Computed values

1. clean tungsten (110) surface, ordered monolayer of the thiol C12H26S (R-SH → RS* + ½ H2, R = dodecyl), molecular coverage 4.04 nm⁻², 2 per periodic cell: BEEF-vdW on rev-vdW-DF2 geometries (remark: this kind of calculation missed its lab check; such changes were mostly too negative) change in work function on coating -1.97 eV
2. uncoated Cu2O(111) substrate, ordered monolayer of the carboxylic acid C11H5F17O2 (R-COOH → RCOO* + H*, R = 1H,1H,2H,2H-perfluorodecyl, H* on a surface anion), molecular coverage 3.23 nm⁻², 1 per periodic cell: rev-vdW-DF2 (remark: this kind of calculation missed its lab check; such changes were mostly too negative; a non-stoichiometric surface may be more stable; includes a rearrangement of the surface) change in work function on coating (the step in the vacuum level, with no band bending) 0.53 eV
3. OH-covered (0001) face of α-Al2O3 bearing 15.3 bridging OH groups per square nanometre, ordered monolayer of the aminosilane C6H17NSi (O-H* + R-SiMe2(NMe2) → O-SiMe2R* + HNMe2, R = ethyl), molecular coverage 2.56 nm⁻², 2 per periodic cell: r²SCAN+rVV10 on rev-vdW-DF2 geometries (remark: this kind of calculation missed its lab check; such changes were mostly too negative) change in work function on coating (the step in the vacuum level, with no band bending) 0.38 eV
4. bare Cu(111), ordered monolayer of the sulfonic acid C12H26O3S (R-SO3H → RSO3* + ½ H2, R = dodecyl), 4.55 molecules per nm², 1 per cell: r²SCAN+rVV10 on rev-vdW-DF2 geometries (remark: this kind of calculation missed its lab check; such changes were mostly too negative) change in work function on coating -1.50 eV